First-principles data

crystal  space group  case  theory  result
W(S0.872O0.128)2  R3m, no. 160  random-alloy phase  HSE  separation between the VBM and the conduction-band edge close to wave vector (0.17, 0.17, 0) 1.71 eV
Y5Ru2O12  C2/m, no. 12  point defect V_Y^0, Wyckoff position 4i (0.31, 0, 0.67), Y-rich limit  r²SCAN  formation energy E_f 12.7 eV